Calculated properties

Crystal; System; Functional; Remark; Result
NH2/NH-terminated amorphous Si3N4 (4.3 NH2/nm², 4.3 NH/nm²); "reaction Mo(CO)6 → MoC6O6(NH2)* (in which the surface's Si-N bond parts, with what it took from the surface in brackets) at a full inhibitor layer of CF3COOH (bound by CF3COOH + NH2* → C2O2F3* + NH3; 3.4 per nm²), less one molecule per cell,, lateral cell area 1.16 nm², under 10 Pa of gas"; transition-state theory on r²SCAN+rVV10; "not checked against measurements; its edge-sharing tetrahedra may be unusually reactive; one patch of a glass that a learned potential made; the slab has a lower form; with estimated vibrations"; "log10 of the site-normalised net rate (s⁻¹) at 150 °C, parallel reactions not considered -18.0; log10 of the site-normalised net rate (s⁻¹) at 250 °C, parallel reactions not considered -14.6; log10 of the site-normalised net rate (s⁻¹) at 350 °C, parallel reactions not considered -12.3"
methylated amorphous SiO2 as a model for SiOCH, with 2.8 Si–CH3 nm⁻² and 1.4 OH nm⁻²; "reaction O-H* + Ru(EtCp)(dmpd) → O-Ru(EtCp)* + Hdmpd (Ru(EtCp)(dmpd) = (2,4-dimethylpentadienyl)(ethylcyclopentadienyl)ruthenium) at a full inhibitor layer of acetic acid (bound by AcOH + OH* → C2H3O2* + H2O; 0.7 per nm²), lateral cell area 1.45 nm², under 10 Pa of gas"; transition-state theory on HSE06-D3(BJ)//r²SCAN+rVV10; "not checked against measurements; one patch of a glass that a learned potential made; the slab may have a lower form; the top may be a constrained point on the way into the layer; with estimated vibrations"; "log10 of the site-normalised net rate (s⁻¹) at 150 °C, parallel reactions not considered -14.5; log10 of the site-normalised net rate (s⁻¹) at 250 °C, parallel reactions not considered -11.1; log10 of the site-normalised net rate (s⁻¹) at 350 °C, parallel reactions not considered -9.4"
amorphous Al2O3 film surface with an areal OH density of 7.2/nm²; "reaction [C5H9O2]* + Mo(CO)6 → [C5H9O2]Mo(CO)5* + CO at a full inhibitor layer of pivalic acid (bound by tBuCOOH + OH* → C5H9O2* + H2O; 3.6 per nm²), lateral cell area 1.11 nm², under 10 Pa of gas"; transition-state theory on r²SCAN+rVV10; "not checked against measurements; one patch of a glass that a learned potential made; the slab has a lower form; with estimated vibrations"; "log10 of the site-normalised net rate (s⁻¹) at 150 °C, parallel reactions not considered -18.7; log10 of the site-normalised net rate (s⁻¹) at 250 °C, parallel reactions not considered -15.2; log10 of the site-normalised net rate (s⁻¹) at 350 °C, parallel reactions not considered -12.8"
W(110) (clean surface); "reaction OctSH → C8H17S* + H* (by S-H scission; OctSH = 1-octanethiol), lateral cell area 1.48 nm², under 10 Pa of gas"; transition-state theory on optB88-vdW//r²SCAN+rVV10; "r2SCAN+rVV10 missed its lab check on sticking probabilities; crowded by its periodic images"; "log10 of the site-normalised net rate (s⁻¹) at 150 °C, parallel reactions not considered 4.3; log10 of the site-normalised net rate (s⁻¹) at 250 °C, parallel reactions not considered 4.3; log10 of the site-normalised net rate (s⁻¹) at 350 °C, parallel reactions not considered 4.2; log10 of the site-normalised net rate (s⁻¹) at 450 °C, parallel reactions not considered 4.2"
clean (100)-oriented TiN surface; "reaction [C4H12NSi]* + Mo(NtBu)2(NMe2)2 → NMe2* + [C4H12NSi]Mo(NtBu)2(NMe2)* (Mo(NtBu)2(NMe2)2 = bis(tert-butylimido)bis(dimethylamido)molybdenum) at a full inhibitor layer of bis(dimethylamino)dimethylsilane (bound by SiMe2(NMe2)2 → SiC4H12N* + C2H6N*; 1.1 per nm²), lateral cell area 1.78 nm², under 10 Pa of gas"; transition-state theory on optB88-vdW//r²SCAN+rVV10; "not checked against measurements; its electronic state is in doubt; other bonds change too; the product can fall back, so it assumes a further step that takes 1 s; with estimated vibrations"; "log10 of the site-normalised net rate (s⁻¹) at 150 °C, parallel reactions not considered -28.6; log10 of the site-normalised net rate (s⁻¹) at 250 °C, parallel reactions not considered -26.0; log10 of the site-normalised net rate (s⁻¹) at 350 °C, parallel reactions not considered -24.8"
hydroxylated monoclinic ZrO2(-111), with 4.5 bridging OH per nm², carrying the product of O-H* + MoO2Cl2 → O-MoO2Cl* + HCl; reaction MoO2Cl* + H2 → MoHO2* + HCl, lateral cell area 1.33 nm², under 10 Pa of gas; transition-state theory on r²SCAN+rVV10; "not checked against measurements; the precursor's own reaction is doubtful"; "log10 of the site-normalised net rate (s⁻¹) at 150 °C, parallel reactions not considered -15.9; log10 of the site-normalised net rate (s⁻¹) at 250 °C, parallel reactions not considered -12.4; log10 of the site-normalised net rate (s⁻¹) at 350 °C, parallel reactions not considered -9.9; log10 of the site-normalised net rate (s⁻¹) at 450 °C, parallel reactions not considered -8.2"
Ru(0001) (clean surface); "reaction RuCpEt(CO)2 → C9H9O2Ru* + H* (by C-H scission; RuCpEt(CO)2 = dicarbonyl(cyclopentadienyl)(ethyl)ruthenium) at a full inhibitor layer of acetic acid (bound by AcOH → C2H3O2* + ½ H2; 7.6 per nm²), lateral cell area 1.57 nm², under 10 Pa of gas"; transition-state theory on optB88-vdW//r²SCAN+rVV10; "not checked against measurements; from a constrained structure, not a true saddle; the final products' energy is unknown; the inhibitors move aside, over an unknown barrier; with estimated vibrations"; "log10 of the site-normalised net rate (s⁻¹) at 150 °C, parallel reactions not considered -41.0; log10 of the site-normalised net rate (s⁻¹) at 250 °C, parallel reactions not considered -33.8; log10 of the site-normalised net rate (s⁻¹) at 350 °C, parallel reactions not considered -28.8"
amorphous HfO2 with 6.7 OH per nm²; reaction O-H* + GeH4 → O-GeH3* + H2, 1.19 nm² cell, gas at 10 Pa; transition-state theory on ωB97M-V//r²SCAN+rVV10; "r2SCAN+rVV10 missed its lab check on sticking probabilities; one patch of a glass that a learned potential made"; "log10 of the site-normalised net rate (s⁻¹) at 150 °C, parallel reactions not considered -13.6; log10 of the site-normalised net rate (s⁻¹) at 250 °C, parallel reactions not considered -10.9; log10 of the site-normalised net rate (s⁻¹) at 350 °C, parallel reactions not considered -9.1; log10 of the site-normalised net rate (s⁻¹) at 450 °C, parallel reactions not considered -7.7"